[DFT-PBEsol] Ni7Ag2 (P-62m): volume = 12.0 Å³ per atom
[PET-MAD-S 1.6 (machine-learned potential)] Ga6AlN6Sb (R3m): bulk modulus = 115 GPa
[DFT-PBEsol] Cs3TlF4 (R3m): calculated band gap = 3.97 eV
[DFT-PBEsol] TiMn2Pt (No. 123), moments aligned in the same direction: net moment = 0.99 μB per atom
[mBJ] RbCuMnTe2 (I-4m2): net moment = 1.00 μB per atom
[PBEsol+DMFT] FeRuZn6 (No. 63), under +2.25% shear between [010] and [001]: largest lasting moment of a d shell in the paramagnet = 1.843 μB, largest instantaneous moment of a d shell = 2.151 μB
[RPA@r²SCAN] KHCl2 (No. 166): energy relative to the P21/m structure = 30.44 meV/atom
[optB88-vdW] MgNb2Pt4Zn (No. 166): density of states within about 0.2 eV of the Fermi level = 0.711 states/eV per atom
[rVV10] C4H9PO4S (No. 7): volume = 10.8 Å³ per atom
[WC] Cu2CdGeSe4 (copper cadmium germanium selenide) (No. 82), using the Cu2ZnGeSe4 cell parameters: calculated band gap = 0.16 eV [expt.: unstrained Cu2CdGeSe4 (α, stannite type, I-42m): band gap = 1.2 eV]
[DFT-HSE06] CsMgIrCl6 (No. 149): reflectance at 589 nm = 8.452 %, refractive index at 589 nm = 1.820, extinction coefficient at 589 nm = 0.000, refractive index at 193 nm = 2.236, extinction coefficient at 193 nm = 1.032
[DFT-r2SCAN] Sc3Cu2Si4 (No. 12): volume = 15.9 Å³ per atom
[optB88-vdW] HfIrSi5 (No. 123) (remark: doubtful: it includes the strain energy of another functional's geometry): energy of formation = 0.13 eV per atom
[DFT-HSE06] BaSrSn2Se4 (No. 10): calculated band gap = 1.61 eV
[DFT-HSE06] Nb16CuPt (Cmmm), +0.8% biaxial strain in the (010) plane: density of states within about 0.4 eV of the Fermi level = 0.771 states/eV per atom, energy relative to the unstrained cell = 1.439 meV/atom, mean in-plane stress, positive in tension = 1.667 GPa
[DFT-r2SCAN] Mo2WAl (No. 123): density of states within about 0.2 eV of the Fermi level = 0.832 states/eV per atom, mean Fermi velocity = 3.505 10⁵ m/s, shear modulus (Hill average) = 85.87 GPa, Young's modulus (Hill average) = 229.7 GPa, elastic constant C11 = 313.8 GPa, elastic constant C12 = 193.5 GPa
[DFT-r2SCAN] LiSc2BiO6 (R3), -2.25% biaxial strain in the (0001) plane, other dimensions held: mean in-plane stress, positive in tension = -8.069 GPa
[DFT-PBEsol] MgSnH6 (No. 149): energy of formation = 0.18 eV per atom
[MACE-MPA-0 (machine-learned potential)] TaNb2WCo8 (No. 156): energy of formation = -0.13 eV per atom
[PET-MAD-S 1.6 (machine-learned potential)] CsZnBi (No. 129): elastic constant C44 = 7.63 GPa, Poisson's ratio (Hill average) = 0.241, longitudinal speed of sound in a polycrystal = 2.116 km/s, transverse speed of sound in a polycrystal = 1.237 km/s, elastic Debye temperature = 123.8 K
[PET-OMAD-S (machine-learned potential)] Li2HgSiSe4 (No. 42): volume = 23.5 Å³ per atom
[DFT-PBEsol] B2 IrAl, uniaxial strain ∥ [001]: +0.75%: volume = 13.4 Å³ per atom
[DFT-PBEsol] MgZr3C (Pm-3m): volume = 18.9 Å³ per atom
[DFT-HSE06] BaAlTe2F (No. 123): calculated band gap = 0.00 eV